- Te5O12F6 (space group No. 147), (0001) surface plane: HSE06, with the vacuum from r2SCAN+rVV10 ionisation potential at the HSE06 level 10.89 eV, hybrid-functional (HSE06) electron affinity at the most stable facet 7.25 eV
- GaCl (gallium monochloride) (space group No. 12), (001) surface plane: HSE06, with the vacuum from r2SCAN+rVV10 ionisation potential at the HSE06 level 5.06 eV, depth of the HSE06 conduction band minimum below the vacuum level 3.80 eV
- ZrIrSb (space group F-43m), (110) surface: HSE06, with the vacuum from r2SCAN+rVV10 ionisation potential at the HSE06 level 4.47 eV, depth of the HSE06 conduction band minimum below the vacuum level 2.38 eV
- Zn2P2S6 (zinc phosphorus trisulfide) (space group No. 12), (001) surface plane, against: water: HSE06, with the vacuum from r2SCAN+rVV10 ionisation potential at the HSE06 level 6.64 eV, depth of the HSE06 conduction band minimum below the vacuum level 3.33 eV
- Zn2TaN3 (space group No. 36), (100) surface plane: HSE06, with the vacuum from r2SCAN+rVV10 ionisation potential at the HSE06 level 6.33 eV, hybrid-functional (HSE06) electron affinity at the most stable facet 2.75 eV
- SrHg2F6 (space group No. 71), (010) surface plane: HSE06, with the vacuum from r2SCAN ionisation potential at the HSE06 level 8.50 eV, depth of the HSE06 conduction band minimum below the vacuum level 4.63 eV
- SnGeO3 (space group P-31c), (0001) surface: HSE06, with the vacuum from r2SCAN+rVV10 ionisation potential at the HSE06 level 4.96 eV, hybrid-functional (HSE06) electron affinity at the most stable facet 2.46 eV
- lucabindiite (KAs4O6Cl), (0001) surface plane: HSE06, with the vacuum from r2SCAN+rVV10 ionisation potential at the HSE06 level 7.03 eV, hybrid-functional (HSE06) electron affinity at the most stable facet 2.33 eV
- CdAl2Te4 (space group I-42m), (103) surface: HSE06, with the vacuum from r2SCAN ionisation potential at the HSE06 level 6.05 eV, depth of the HSE06 conduction band minimum below the vacuum level 3.93 eV
- TiGeSi2O8 (space group No. 115), (001) surface plane, against: Si: HSE06, with the vacuum from r2SCAN+rVV10 ionisation potential at the HSE06 level 9.40 eV, depth of the HSE06 conduction band minimum below the vacuum level 3.89 eV
- 2H delafossite silver cobalt oxide, (10-10) surface plane: HSE06, with the vacuum from r2SCAN+rVV10 ionisation potential at the HSE06 level 6.45 eV, depth of the HSE06 conduction band minimum below the vacuum level 3.69 eV
- TlBeAsS3 (space group Cmce), (001) surface: HSE06, with the vacuum from r2SCAN+rVV10 ionisation potential at the HSE06 level 5.10 eV, hybrid-functional (HSE06) electron affinity at the most stable facet 2.85 eV
- K4In2O3 (space group No. 12), (110) surface plane: HSE06, with the vacuum from r2SCAN+rVV10 ionisation potential at the HSE06 level 2.02 eV, depth of the HSE06 conduction band minimum below the vacuum level 0.82 eV
- HgSeSO7 (space group No. 4), (101) surface plane: HSE06, with the vacuum from r2SCAN ionisation potential at the HSE06 level 10.17 eV, depth of the HSE06 conduction band minimum below the vacuum level 6.42 eV
- BiInP2S6 (space group No. 4), (10-1) surface plane: HSE06, with the vacuum from r2SCAN+rVV10 ionisation potential at the HSE06 level 5.73 eV, hybrid-functional (HSE06) electron affinity at the most stable facet 3.72 eV
- In2ZrBr6 (space group No. 128), (101) surface plane, against: TiO2: HSE06, with the vacuum from r2SCAN+rVV10 ionisation potential at the HSE06 level 6.72 eV, depth of the HSE06 conduction band minimum below the vacuum level 3.87 eV